First-principles data

Formula & Space group & System & Theory & Remark & Result \\
\hline
β-Si$_3$N$_4$(10$\bar{1}$0) with 4.5 × 10¹⁴ NH$_2$/cm² and 4.5 × 10¹⁴ NH/cm² & - & etch step (*N)3SiF + HCl(g) → (*N)2SiClF + *NH (HCl breaking the Si-N back bond), 1.32 nm² supercell & rev-vdW-DF2//r2SCAN+rVV10 & not checked against measurements & reaction energy from separated reactants to product 0.46 eV; ΔE$_{rxn}$ (separated reactants → product, best site found) 0.20 eV \\
one hydrogen atom introduced into the amorphous Ru$_{37}$Ta$_{37}$N$_{26}$ structure & - & one cell, deepest site, nearby atoms: Ta 1.88 Å, Ta 2.00 Å, N 2.40 Å, ZPE omitted & r2SCAN meta-GGA & not checked against measurements; a learned potential made the glass & solution energy per atom at the most stable site relative to H$_2$ gas -0.44 eV \\
A-lanthana & - & Sc$_\text{La}$, charge +1, spin 1/2, about Cs symmetry, nucleus: La with 7 O at 2.34 to 2.80 Å, 2.8 Å from the atom with the most spin, mean of 2 alike & PBEsol on HSE06 geometries & the isotropic part lacks core polarization & A$_{iso}$(¹³⁹La) -8.54 MHz; lanthanum-139 axial hyperfine parameter b (with A∥ = a + 2b) -0.69 MHz \\
hexagonal IrAl$_3$ & P6$_3$/mmc, hexagonal & suspended (10$\bar{1}$0)-oriented film, 1.94 nm in thickness,, thickness 16 atomic layers, two Al-terminated surfaces, T = 300 K, I ∥ [1$\bar{2}$10] & PBEsol on rescaled r2SCAN geometries & not checked against measurements; partly reconstructed from the ideal cut & Sharvin conductance per unit width 9.35 G₀/nm; ballistic conductance per unit area 0.373 ×10¹⁵ S/m²; bulk-normalized ballistic conductance per area 1.39; bulk-normalized conductivity (CRTA, same τ as bulk) 1.37 \\
4H-SiC & P63mc & Si on C's site next to interstitial F, on the hexagonal site of C, net spin 0 μB at charge +1 and 1 μB at charge 0, in a metastable form at charge +1 & DD-r2SCAN & one charge is never the lowest (negative U) & trap level E$_t$ − E$_v$ (+1/0) 1.97 eV; trap depth E$_c$ − E$_t$ (+1/0) 1.53 eV \\
pristine Ta(110) & - & Al atom (in C2H5Al; bonded to 2 C, and to 3 Ta of the surface) of reacted AlMe2Cl (split into C2H5Al (on Ta), H (on Ta) and Cl (on Ta)), adsorbed at an areal density of 0.81/nm² & RPBE ΔSCF on r2SCAN+rVV10 geometries & its lab check passed, but had no case like this; its calibration, in a metal, may not carry over; other products may be lower & binding energy of the Al 2p3/2 photoemission line (zero at the Fermi level, calibrated using one measured line) 72.51 eV \\
amorphous In$_2$O$_3$ (a-In$_2$O$_3$) & - & O atom (bonded to 4 In at 2.13 to 2.23 Å), pristine structure from quench run 7 & r2SCAN meta-GGA & such values missed their lab check; a learned potential made the glass & nuclear quadrupole coupling constant C_Q of ¹⁷O 1.21 MHz; asymmetry parameter of the nuclear quadrupole interaction 0.68 \\
rutile cell of 16 TiO$_2$ formula units in which 1 Ga and 1 Sb occupy Ti sites & - & energetically lowest arrangement found, zero-stress geometry, Fmm2, a$_{rutile}$ ≤ b$_{rutile}$ (ideal rutile cell) & r2SCAN+rVV10 & not checked against measurements; undoped rutile TiO2 comes out much too soft; includes local shifts around the defects & avg. Ti polar shift ∥ a 0.000 Å; mean Ti polar displacement along the b axis 0.000 Å; avg. Ti polar shift ∥ c 0.008 Å \\